When VMoSi4 (space group P4/mmm) is calculated with r2SCAN, the magnetic moment is 0.00 Bohr magnetons per atom. We ran r2SCAN+rVV10 on Na$_{2}$LuO$_{2}$ (space group #166) and found that its magnetic moment is 0.00 Bohr magnetons per atom.